r2SCAN run on CaSiTeO₆ (space group No. 163) finished: mean Bader basin volume V_Bader of Ca = 12.2 Å3, mean Bader basin volume V_Bader of Si = 2.6 Å3, mean Bader basin volume V_Bader of Te = 8.5 Å3, mean Bader basin volume V_Bader of O = 13.9 Å3
r²SCAN+U run on VPO₄ (space group No. 9) finished: mean Bader basin volume V_Bader of V = 8.0 Å3, mean Bader basin volume V_Bader of P = 2.7 Å3, mean Bader basin volume V_Bader of O = 12.3 Å3
r2SCAN run on Ca₃Pd₉B₂Bi (space group No. 164) finished: mean Bader basin volume V_Bader of Ca = 13.8 Å3, mean Bader basin volume V_Bader of Pd = 21.0 Å3, mean Bader basin volume V_Bader of B = 6.3 Å3, mean Bader basin volume V_Bader of Bi = 30.3 Å3
r2SCAN run on PdGeF₆ (space group No. 148) finished: mean Bader basin volume V_Bader of Pd = 14.7 Å3, mean Bader basin volume V_Bader of Ge = 5.4 Å3, mean Bader basin volume V_Bader of F = 13.3 Å3
r2SCAN run on Pd₆CuAl₂ (space group No. 136) finished: mean Bader basin volume V_Bader of Pd = 17.3 Å3, mean Bader basin volume V_Bader of Cu = 10.5 Å3, mean Bader basin volume V_Bader of Al = 6.5 Å3
r2SCAN run on La₂MgAl₃ (space group No. 166) finished: mean Bader basin volume V_Bader of La = 25.1 Å3, mean Bader basin volume V_Bader of Mg = 7.8 Å3, mean Bader basin volume V_Bader of Al = 27.7 Å3
r2SCAN run on La₈CoNiRh₂ (space group No. 65) finished: mean Bader basin volume V_Bader of La = 32.2 Å3, mean Bader basin volume V_Bader of Co = 29.5 Å3, mean Bader basin volume V_Bader of Ni = 31.2 Å3, mean Bader basin volume V_Bader of Rh = 35.4 Å3
r2SCAN run on Hf₂VMn₃ (space group No. 166) finished: mean Bader basin volume V_Bader of Hf = 15.8 Å3, mean Bader basin volume V_Bader of V = 13.9 Å3, mean Bader basin volume V_Bader of Mn = 16.4 Å3
r²SCAN+rVV10 run on Sr3Ni2Sb4 (space group C2/m) finished: mean Bader basin volume V_Bader of Sr = 20.2 Å3, mean Bader basin volume V_Bader of Ni = 20.6 Å3, mean Bader basin volume V_Bader of Sb = 35.8 Å3
r2SCAN run on ScNiPtGa (space group P-6m2) finished: mean Bader basin volume V_Bader of Sc = 10.5 Å3, mean Bader basin volume V_Bader of Ni = 15.2 Å3, mean Bader basin volume V_Bader of Pt = 22.9 Å3, mean Bader basin volume V_Bader of Ga = 14.3 Å3
r²SCAN+rVV10 run on Tl₃Pu₂TiTe₆ (space group No. 12) finished: mean Bader basin volume V_Bader of Tl = 31.9 Å3, mean Bader basin volume V_Bader of Pu = 23.4 Å3, mean Bader basin volume V_Bader of Ti = 12.7 Å3, mean Bader basin volume V_Bader of Te = 40.8 Å3
r2SCAN run on BiInIrO₆ (space group No. 163) finished: mean Bader basin volume V_Bader of Bi = 17.8 Å3, mean Bader basin volume V_Bader of In = 11.8 Å3, mean Bader basin volume V_Bader of Ir = 10.7 Å3, mean Bader basin volume V_Bader of O = 13.4 Å3